Al2As5Ga3 (#44); PET-MAD-S 1.6 (machine-learned potential); energy of formation: -0.51 eV per atom
GaB3P4 (P-43m); SevenNet-0 (machine-learned potential); energy of formation: -0.28 eV per atom
MoSi2-type PdTi2; GGA-PBEsol; energy of formation: -0.47 eV per atom
double perovskite Ba2O6ScTa (#225); GGA-PBEsol; energy of formation: -3.30 eV per atom
GeSb2Se2Te2 (R3m), sheet, 1 layer; rev-vdW-DF2; energy of formation: -0.11 eV per atom
ClHLi2 (#166); PET-MAD-S 1.6 (machine-learned potential); energy of formation: -1.17 eV per atom
AgIn3Na2S6 (#12); GGA-PBEsol; energy of formation: -0.75 eV per atom
Ta2Te2SeS (P3m1); r²SCAN (remark: doubtful: it includes the strain energy of another functional's geometry); energy of formation: -0.68 eV per atom
CrNbSe4 (#10), freestanding sheet, 1 layer; rev-vdW-DF2; energy of formation: -0.56 eV per atom
Al2O6ScY (#146); MACE-MPA-0+D3(BJ) (machine-learned potential); energy of formation: -3.40 eV per atom
Al2B2NP3 (#42); GGA-PBEsol; energy of formation: -0.33 eV per atom
NaTl (Pm-3m); PBE+D3(BJ) (remark: doubtful: it includes the strain energy of another functional's geometry); energy of formation: -0.12 eV per atom [experiment: NaTl (Fd-3m): formation enthalpy = -33.08 kJ/mol (298 K)]
Ge2Sb2Se5 (#164); PET-MAD-S 1.6 (machine-learned potential) (remark: doubtful: it includes the strain energy of another functional's geometry); energy of formation: -0.20 eV per atom
OSSn (#33); GGA-PBE; energy of formation: -0.72 eV per atom
O3SeZn4 (#38); GGA-PBE; energy of formation: -1.09 eV per atom
wurtzite MgTe; PBE+D3 (remark: doubtful: it includes the strain energy of another functional's geometry); energy of formation: -0.87 eV per atom [experiment: formation enthalpy = -209.2 kJ/mol (wurtzite, 298 K)]
CdTe2Zn (#156); SevenNet-0 (machine-learned potential); energy of formation: -0.47 eV per atom
HfN2Ti3 (#31); GGA-PBEsol; energy of formation: -1.45 eV per atom
CuNi3 (#221); PET-OMat-S (machine-learned potential); energy of formation: 0.04 eV per atom
AlAuS3 (#9); GGA-PBE (remark: doubtful: it includes the strain energy of another functional's geometry); energy of formation: -0.41 eV per atom
GaIn4Sb5 (#119); GGA-PBE; energy of formation: -0.11 eV per atom
AlIn4P4Sb (#82); PBEsol+D3; energy of formation: -0.23 eV per atom
ZnSc2O4 (Fd-3m); r2SCAN+D3(BJ); energy of formation: -3.22 eV per atom
Al4CuTi (#129); PET-OMAD-S (machine-learned potential); energy of formation: 0.06 eV per atom
CoNb4Si (#124); MACE-MPA-0 (machine-learned potential); energy of formation: -0.38 eV per atom
CaCoNiAs2 (I-4m2); WC (remark: doubtful: it includes the strain energy of another functional's geometry); energy of formation: -0.62 eV per atom
TaTe4 (#124); GGA-PBE; energy of formation: -0.28 eV per atom
Pd3PtTe4 (#164); r²SCAN (remark: doubtful: it includes the strain energy of another functional's geometry); energy of formation: -0.31 eV per atom
PtS2Se2Sn (#44); GGA-PBEsol (remark: doubtful: it includes the strain energy of another functional's geometry); energy of formation: -0.39 eV per atom
MoNbS3Se (#156); r2SCAN+D3(BJ); energy of formation: -1.07 eV per atom
K2Na5AgSe4 (Cm); PBE+D3 (remark: doubtful: it includes the strain energy of another functional's geometry); energy of formation: -0.98 eV per atom
F3HTl4, freestanding sheet; PET-MAD-S 1.6 (machine-learned potential); energy of formation: -1.30 eV per atom